First-principles data

KCaI3 (potassium calcium iodide) (space group P4/mbm) by r²SCAN → volume 43.9 Å3/atom
Ga2AlNAs2 (space group P3m1) by GGA-PBEsol (remark: without LO-TO splitting) → highest Γ-point phonon frequency 551 1/cm
cubic spinel zinc thioaluminate by LDA → hole effective mass (harmonic mean over directions) 0.598 mₑ
FeReAs (space group P-62m), under 5 GPa pressure by GGA-PBEsol → average DOS within approximately ±0.2 eV of the Fermi level 0.716 states/eV per atom, spin polarization near the Fermi level 22.19 %, maximum local spin moment 0.312 Bohr magnetons